Mo1 Ni4 Ti5 in P4/mmm by r²SCAN → mean Bader basin volume (Ti) 10.3 Å³, mean Bader basin volume (Mo) 19.9 Å³, mean Bader basin volume (Ni) 16.9 Å³
Cs3 O6 Pa1 Zn2 in P-3m1 by r²SCAN → volume 21.6 Å³/atom
Zr3Co in I-42m by r²SCAN → mean Bader basin volume (Zr) 18.6 Å³, mean Bader basin volume (Co) 22.2 Å³
Li2Ag2Au2InAl in P-4m2 by r²SCAN → wavelength (dip in reflectance) 500 nm, reflectance (dip in reflectance) 49 %